{"formula": "the aqueous equilibrium [Ge(HPO4)(OH)3]⁻ + H3PO4 ⇌ [Ge(H2PO4)2(OH)3]⁻", "case": "ligand, in any protonation state: phosphate", "xc": "DLPNO-CCSD(T)/CBS//B3LYP-D4 plus ωB97M-V/SMD solvation with no outer waters", "remark": "not checked against measurements, and ωB97M-V/SMD's mean absolute error on binding constants is 9.3 log units", "log10 of the equilibrium constant at 25 °C": 1.0}